{"compound": "ordered Mg0.25Zn0.75Se", "space_group": "P-43m", "system": "P_Se, ordered alloy", "method": "DD-RSH-CAM", "shortest P–Se separation, defect charge +5 [angstrom]": 2.28, "phosphorus displacement from the lattice site in the +5 charge state [angstrom]": 2.16, "shortest P–Se separation, defect charge +3 [angstrom]": 2.28, "phosphorus displacement from the lattice site in the +3 charge state [angstrom]": 1.61, "shortest P–Zn separation, defect charge +1 [angstrom]": 2.36, "phosphorus displacement from the lattice site in the +1 charge state [angstrom]": 0.86}
{"compound": "zinc-blende AlP", "system": "Li_i, using elemental reference phases for the atomic chemical potentials", "method": "r2SCAN with HSE06 band edges", "remark": "a lower state may be missing; not checked against measurements", "energy of defect formation with the Fermi level at the gap centre [eV]": -0.65, "energetically most favorable charge state, Fermi level halfway between VBM and CBM [e]": 1}
{"compound": "4H-SiC", "system": "Ti_Si-As_Si associate, 4H polytype, charge 0, spin 1/2, on the hexagonal site of Si and the quasi-cubic site of Si, about Cs symmetry, nucleus: Ti with 4 C at 2.01 to 2.13 Å, part of the defect and with the most spin", "method": "HSE06", "remark": "transition-metal guests' couplings missed their lab check; much of the isotropic part may be the PAW potential's error; the orbital term is left out, and may be large", "isotropic hyperfine parameter a for ⁴⁷Ti [MHz]": 29.3}
{"compound": "amorphous In-Ga-Zn oxide (In:Ga:Zn = 3:1:2)", "system": "Zn atom (bonded to 4 O; 2.20 Å from the defect) at an O vacancy (charge +2; the missing O was bonded to 1 In, 2 Ga and 1 Zn; nearest metals Zn at 2.2 Å, Ga at 2.3 Å, Ga at 2.4 Å, In at 2.5 Å and Zn at 3.4 Å)", "method": "r2SCAN", "remark": "not checked against measurements; a learned potential made the glass; without the cell's charged background, about 0.2 eV higher per unit of positive charge; with the core hole its sign may differ", "initial-state Zn 1s core-level binding energy shift relative to the Zn average in the defect-free film [eV]": 0.47, "Zn 1s binding energy shift in the initial-state approximation, relative to the same atom without the defect [eV]": 0.32}
{"compound": "N2O adsorbed on amorphous HfO2 with 6.7 F per nm²", "system": "coverage 0.84 per nm², intact", "method": "RPBE-D3//r2SCAN+rVV10", "remark": "not checked against measurements; one small patch, and a learned potential made the glass; the surface is metastable, as it has a lower form", "adsorption energy E_ads (negative = exothermic) [eV]": -0.30}
{"compound": "initially clean Al(111) with 29.0 F atoms added per nm²", "system": "recoil ejection of Al from the surface, kick along the outward normal to the Al atom, which has 6 Al-F and 3 Al-Al bonds to the surface and lies 0.98 Å below the highest atom, 0.83 nm² cell at 0 K, one trajectory after a recoil of 22.91 eV", "method": "r2SCAN molecular dynamics", "normal translational energy En of Al at time 4.28 fs [eV]": 20.45, "normal translational energy En of Al at time 8.94 fs [eV]": 17.08, "normal translational energy En of Al at time 13.04 fs [eV]": 16.67, "normal translational energy En of Al at time 18.05 fs [eV]": 15.34, "normal translational energy En of Al at time 22.48 fs [eV]": 12.89, "normal translational energy En of Al at time 28.44 fs [eV]": 9.80}
{"compound": "hydroxylated α-Al2O3(0001) surface with 15.3 bridging OH groups per nm²", "system": "band of the Al-O stretch of OH bonded to two Al and Hf (one mode per cell) at the reacting site before the step O-H* + O-Hf(OH)3* → (O)2Hf(OH)2* + H2O (earlier: HfCl4 binds at O-H and loses Cl as HCl, then H2O replaces the grafted group's Cl with OH, releasing HCl (three times)), simulation cell of 1.4 nm²", "method": "rev-vdW-DF2", "remark": "such values missed their lab check in r2SCAN+rVV10; less sure, as it couples to atoms that were held", "harmonic frequency [cm-1]": 643}
{"compound": "zb-ZnO:Zr with Zr on 2.08% of cation sites and compensating cation vacancies on 2.08%", "system": "σ = 0, single SQS configuration, Zn46ZrO48", "method": "LDA", "remark": "not checked against measurements", "E − Ewz [meV per formula unit]": 20.3}